Within LDA, TaNbN2 (space group Pmm2) is found to have a Debye temperature from elastic constants of 688.2 K.

Within PBEsol, HgBe3S3Se (space group P3m1) is found to have a Debye temperature from elastic constants of 376.3 K.